DFT results

| Compound | Symmetry | System | Theory | Remark | Result |
|---|---|---|---|---|---|
| MgZr3 | Pm-3m | - | LDA (VWN)+SOC | doubtful | Fermi-surface average of vF 2.405 10⁵ m/s |
| B4N3As | Pmm2, No. 25 | - | MACE-MPA-0 (machine-learned potential) | doubtful: it includes the strain energy of another functional's geometry | heat of formation -0.32 eV per atom |
| Cd2SrPAs | P4mm, No. 99 | - | r²SCAN | - | electron effective mass m* 0.25 m₀ |
| NiMgClBr3 | - | two-dimensional (2D) nanosheet | GGA-PBEsol | - | maximum spin magnetic moment on a single atom 1.362 Bohr magnetons |